Computed values

ordered Ga$_{0.5}$Al$_{0.5}$P (space group P3m1); SevenNet-l3i5 (machine-learned potential); formation energy -0.53 eV per atom
Ti$_{3}$PbO (space group Pm-3m); LDA (remark: doubtful); formation energy -1.26 eV per atom
TiNb$_{3}$S$_{6}$Se$_{2}$ (space group R-3m); PET-OMAD-S (machine-learned potential); formation energy -1.07 eV per atom
NdAgIn$_{3}$ (space group I4mm); PET-OMat-S (machine-learned potential); formation energy -0.31 eV per atom
Al$_{2}$STe$_{2}$ (space group Imm2); r2SCAN; formation energy -0.76 eV per atom
Fr$_{2}$NiH$_{4}$ (space group I4/mmm); HSE06; formation energy -0.22 eV per atom
Pb2Sn6Se7S (space group Cm); MACE-MPA-0 (machine-learned potential); formation energy -0.46 eV per atom
TaSn$_{3}$S$_{8}$ (space group P-3m1); rev-vdW-DF2; formation energy -0.64 eV per atom
Ag2ZnCl4 (space group Ama2); PBEsol; formation energy -0.70 eV per atom
Cr7Al (space group I4/mmm); r2SCAN (remark: doubtful: the cells may be in different spin or electronic states, so their differences needn't come from the stated change); formation energy 0.22 eV per atom
Ba$_{2}$RuCdO$_{6}$ (space group Fm-3m); MACE-MPA-0 (machine-learned potential); formation energy -1.88 eV per atom
Mg$_{2}$Hg$_{2}$STe$_{3}$ (space group P3m1); LAK (remark: doubtful: it includes the strain energy of another functional's geometry); formation energy -0.51 eV per atom
Sc$_{2}$FeIr$_{2}$CoAl$_{2}$ (space group P-4m2); HSE06 (remark: doubtful); formation energy -0.71 eV per atom
VCu$_{3}$ (space group Pmmn); PBEsol; formation energy 0.14 eV per atom
Ag$_{5}$Cu$_{3}$ (space group Amm2); PBEsol; formation energy 0.06 eV per atom
La3Au2Pb4 (space group C2/m); r2SCAN+SOC; formation energy -0.73 eV per atom